Calculated properties

## hydrogen-passivated Si(100)-2×1 surface with one H bonded to each dimer Si atom, reaction Si-H* + Cu(hfac)(vtms) → Si-Cu(vtms)* + Hhfac (ligand exchange on a hydrogen-ended surface; vtms = vinyltrimethylsilane), 1.18 nm² cell
r2SCAN+rVV10 results
new Cu-Si bond length in the product: 2.24 Å